Simulation summary

At the DFT-LDA level, Ge5SnN8 (I-4) (remark: doubtful) shows a formation energy of -0.25 eV/atom. At the r2SCAN meta-GGA level, Pd2GeSi (P21/m) (remark: doubtful: it includes the strain energy of another functional's geometry) shows a formation energy of -0.47 eV/atom. At the DFT (PBEsol) level, MnCo2NiAl4 (Cmmm) (Cmmm order with 71% unlike pairs) shows a formation energy of -0.50 eV/atom. At the DFT (PBE) level, CdIn2Se4 (cadmium indium selenide) (I-42m) shows a formation energy of -0.59 eV/atom. According to AM05, Fe3Co4Pt (Cmmm) (remark: doubtful: it includes the strain energy of another functional's geometry) has a formation energy of -0.01 eV/atom. At the MACE-MPA-0 (machine-learned potential) level, Hf2N2O (C2/m) shows a formation energy of -2.27 eV/atom. At the DFT (PBEsol) level, ordered Ba0.5Ca0.5TiO3 (P4/mmm) shows a formation energy of -3.17 eV/atom. At the DFT (PBEsol) level, In2GaAs3 (Imm2) shows a formation energy of -0.23 eV/atom. At the r2SCAN meta-GGA level, ordered Ga0.5Al1.5O3 (R3) shows a formation energy of -3.00 eV/atom. At the PET-OMat-S (machine-learned potential) level, Ni3Pd3Sn2 (Pm) shows a formation energy of -0.29 eV/atom. At the SCAN level, Ge3NbO8 (P-4m2) (remark: doubtful: it includes the strain energy of another functional's geometry) shows a formation energy of -1.78 eV/atom. At the DFT-LDA level, cubic calcium ruthenium trioxide (Pm-3m) (remark: doubtful: it includes the strain energy of another functional's geometry) shows a formation energy of -2.23 eV/atom. According to DFT-LDA, Hf2PtZn (P4mm) (remark: doubtful: it includes the strain energy of another functional's geometry) has a formation energy of -0.55 eV/atom. According to DFT-LDA, WMoSe2Te2 (P-6m2) has a formation energy of -0.40 eV/atom. According to revPBE, mawbyite (H2PbFe2As2O10) (remark: doubtful: it includes the strain energy of another functional's geometry) has a formation energy of -1.04 eV/atom. According to PBE+D3(BJ), SnPt3SSe7 (P3m1) has a formation energy of -0.39 eV/atom. At the DFT-LDA level, ScAl6C2Te2 (Pm) (remark: doubtful: it includes the strain energy of another functional's geometry) shows a formation energy of -0.02 eV/atom. At the DFT (PBE) level, HfW3S4O4 (Cmmm) shows a formation energy of -1.28 eV/atom. According to PET-OMat-S (machine-learned potential), WGeSi (I4mm) has a formation energy of -0.10 eV/atom. According to SCAN, ordered W0.75Mo0.25O3 (P4) (remark: doubtful: it includes the strain energy of another functional's geometry) has a formation energy of -2.22 eV/atom. At the SCAN level, AuCu4 (R-3m) (remark: doubtful: it includes the strain energy of another functional's geometry) shows a formation energy of 0.05 eV/atom. At the r2SCAN meta-GGA level, W3CrO12 (Pmm2) shows a formation energy of -2.08 eV/atom. According to DFT-LDA, InGaAsI (P-6m2) (remark: doubtful: it relaxed to a cell whose proportions differ from the given one's by over 8%) has a formation energy of -0.23 eV/atom. At the DFT (PBEsol) level, Ca2InPO2 (I4/mmm) shows a formation energy of -1.76 eV/atom. According to PET-OMAD-S (machine-learned potential), Rb4TiSe4 (P-43m) has a formation energy of -1.16 eV/atom. According to SevenNet-l3i5 (machine-learned potential), Fe2Pd (P-6m2) has a formation energy of -0.04 eV/atom. According to TPSS, ordered HgS0.5Se0.5 (P3m1) has a formation energy of -0.14 eV/atom. At the LDA+SOC level, Ti3Mo2Cu5 (P3m1) (remark: doubtful: it includes the strain energy of another functional's geometry) shows a formation energy of 0.18 eV/atom. According to r2SCAN meta-GGA, HfGeSi2O8 (P3m1) has a formation energy of -2.75 eV/atom. According to WC, LaNbInC (P63mc) (remark: doubtful: it includes the strain energy of another functional's geometry) has a formation energy of -0.30 eV/atom. At the PW91 level, GeBiTe2 (C2/m) (remark: doubtful: it includes the strain energy of another functional's geometry) shows a formation energy of -0.01 eV/atom. At the DFT (PBEsol) level, Ti3Ni3Ga2B (Amm2) shows a formation energy of -0.39 eV/atom.